Calculated properties

With optB88-vdW//rev-vdW-DF2, we obtain for N-covered Ru(0001) surface (atomic N adlayer) (1.02 nm² cell) a mean energy of formation per adsorbate from N2(g) at 13.8 per nm² of 0.04 eV and a mean energy of formation per adsorbate from N2(g) at 15.7 per nm² of 0.27 eV.
With DFT-r2SCAN, we obtain for a Lu atom occupying a Hf lattice site in polar orthorhombic HfO2 (Pca21, #29) (net spin 1 μB at charge 0 and 0 μB at charge -1) (remark: the same atoms are lower as another defect; from an extrapolated curve; such barriers missed their lab check, and real ones can be far lower) a hole capture barrier Eb (classical, CCD, initial charge state q = -1) of 0.14 eV and a hole capture barrier from Marcus theory (initial charge state -1) of 0.16 eV.
With ωB97M-V//ωB97X-D3(BJ), we obtain for the gas-phase electron-impact dissociative ionization WFCl3 + e⁻ → Cl⁺ + WFCl2 + 2e⁻ (remark: not checked against measurements) a thermodynamic threshold (T = 0 K) of 16.77 eV.
Calculations on a Cr atom occupying an Al lattice site in AlAs4In3 (P-43m, #215) (an ordered alloy, in the growth that favours it most, with chemical potentials relative to the elements of -0.08 eV for Cr and -0.49 eV for Al) with r2SCAN+rVV10 with HSE06 band edges (remark: the defect may not keep this charge in a larger cell; not checked against measurements) yield a ΔEf(q = +2) with the Fermi energy at the VBM of 1.65 eV.
With LAK, we obtain for hexagonal BaSe3Zr (r2SCAN structure) (remark: without dispersion, so weakly bound layers or chains may lie too far apart; its Fermi surface is small, so slight doping could change this greatly; it has a gap, or nearly one, in some functional, so may be no metal) a Fermi velocity averaged over the Fermi surface of 2.88 ×10⁵ m/s.
With DFT-HSE06, we obtain for oxygen vacancy in 1:3:6 amorphous In-Ga-Zn oxide (In:Ga:Zn cation ratio) (remark: a learned potential made the glass; not checked against measurements) a σ over sites of the lowest single-hop barrier for vacancy migration, charge +2 of 0.28 eV.
With r2SCAN+rVV10//rev-vdW-DF2, we obtain for the reaction SiH3Cl* → SiH2Cl* + H* on Si-terminated ZrSi2(021) (axes c < a < b) (remark: the same calculation in rev-vdW-DF2 missed its lab check; DFT didn't follow the whole path) a barrier height from the adsorbed reactant to the transition state of 0.30 eV and an ETS − E(gas-phase reactant) of -0.20 eV.
Calculations on the gas-phase dissociation GeMe3(OPh)⁻ → GeMe3 + OPh⁻ with ωB97M-V//ωB97X-D3(BJ) (remark: not checked against measurements; the ion is at best metastable) yield a dissociation energy at 0 K of 0.54 eV.